Calculated properties

Task: estimate the r2SCAN on HSE06 geometries result for vanadium (V, which isn't a vacancy) on Si's site next to interstitial F in 4H-SiC [P63mc] (4H polytype, charge -2, spin 1, on the hexagonal site of Si, about Cs symmetry, nucleus: V with 1 F at 1.92 Å and 4 C at 2.03 to 2.09 Å, part of the defect and with the most spin) (remark: transition-metal guests' couplings missed their lab check; the orbital term is left out, and may be large).
Answer: ⁵¹V isotropic HFCC -27.4 MHz and b(⁵¹V) (A_∥ = a + 2b) 7.60 MHz

Task: estimate the hybrid DFT (HSE06) result for vanadium substituting for Si in beta-Si3N4 [P63/m] (charge -2, spin 3/2, about Cs symmetry, nucleus: V with 4 N at 1.98 to 2.00 Å, part of the defect and with the most spin) (remark: transition-metal guests' couplings missed their lab check; the orbital term is left out, and may be large).
Answer: ⁵¹V isotropic HFCC -93.0 MHz and b(⁵¹V) (A_∥ = a + 2b) -17.4 MHz